Computed values

Within r2SCAN, a (001) slab of tetragonal SrPt₂Ge₂ (P4/nmm, No. 129) (a half-occupied layer of Sr termination above Ge) is found to have a work function Φ of 1.71 eV.